First-principles data

Q: What does r2SCAN+D4 give for triclinic Si<sub>3</sub>H<sub>8</sub>O(OH)<sub>2</sub> (space group P1, #1)?
A: The magnetic moment is 0.00 μB/atom.

Q: What does DFT (PBE) give for cubic RbLiSn<sub>2</sub> (space group Fd-3m, #227)?
A: The magnetic moment is 0.00 μB/atom.

Task: estimate the DFT (r2SCAN) result for monoclinic Rb<sub>2</sub>BiO<sub>3</sub> (space group Cm, #8).
Answer: magnetic moment 0.00 μB/atom

Task: estimate the DFT (r2SCAN) result for triclinic La<sub>2</sub>Al<sub>3</sub>SiH<sub>2</sub> (space group P1, #1).
Answer: magnetic moment 0.00 μB/atom

Task: estimate the DFT (r2SCAN) result for tetragonal Li<sub>3</sub>Sr<sub>4</sub>H<sub>12</sub> (space group I4/mmm, #139).
Answer: magnetic moment 0.00 μB/atom

Q: What does DFT (PBE) give for Ni4Pt5Al9 (space group P-3m1)?
A: The magnetic moment is 0.00 μB/atom.

Q: What does DFT (PBEsol) give for Mg4ReN5 (space group I4)?
A: The magnetic moment is 0.00 μB/atom.

Q: What does DFT (r2SCAN) give for tetragonal LaRu<sub>2</sub>Zn<sub>2</sub> (space group P4/nmm, #129)?
A: The magnetic moment is 0.00 μB/atom.

Q: What does DFT (r2SCAN) give for tetragonal CuBe<sub>2</sub>AlSe<sub>4</sub> (space group I-4, #82)?
A: The magnetic moment is 0.00 μB/atom.

Task: estimate the r2SCANh result for trigonal MgZn<sub>2</sub>N<sub>2</sub> (space group P-3m1, #164).
Answer: magnetic moment 0.00 μB/atom

Task: estimate the DFT (PBE) result for orthorhombic TiPtSi (space group Pnma, #62).
Answer: magnetic moment 0.00 μB/atom

Q: What does r2SCAN+U give for triclinic NiNbF<sub>6</sub> (space group P-1, #2)?
A: The magnetic moment is 0.00 μB/atom.